DFT results

LDA run on Al2BP3 in P3m1 finished: calculated direct gap Eg,dir = 1.317 eV